Simulation summary

TiN film grown by thermal ALD from sequential Ti(C6H6)2 and (CH3)3CNH2 exposures, in that order, on N/Ti-terminated TiN(100), doses: 10 Pa for 2 s then 100 Pa for 10 s, with 5 s purges by a mean-field microkinetic model on optB88-vdW//rev-vdW-DF2 (worse than guessing on published processes) (remark: this model missed its lab check; the model lacks some of a nitride's states, so a lack of growth may be false; growth from the precursor alone may be false; the model has no sink for the precursor's carbon, so any that stays limits growth; no growth of TiN, with solid C favoured; that may be false, as this functional puts deposition too far uphill; the lack of growth may be false, as a ligand can't leave in the model) → net N growth per cycle (200 °C) 0.00 atoms/nm², net Ti growth per cycle (200 °C) 0.00 atoms/nm²
thermal atomic layer deposition of TaN on the N-terminated (10-11) surface of ε-TaN using alternating TaBr5 and NH3 pulses, TaBr5 first, doses: 10 Pa for 2 s then 100 Pa for 10 s, with 5 s purges by a mean-field microkinetic model on RPBE//rev-vdW-DF2 (worse than guessing on published processes) (remark: this model missed its lab check; the model lacks some of a nitride's states, so a lack of growth may be false; no growth of TaN; that may be false, as this functional puts deposition too far uphill) → net N growth per cycle (100 °C) 0.00 atoms/nm², net Ta growth per cycle (100 °C) 0.00 atoms/nm², net N growth per cycle (300 °C) 0.00 atoms/nm², net Ta growth per cycle (300 °C) 0.00 atoms/nm², net N growth per cycle (400 °C) 0.00 atoms/nm², net Ta growth per cycle (400 °C) 0.00 atoms/nm²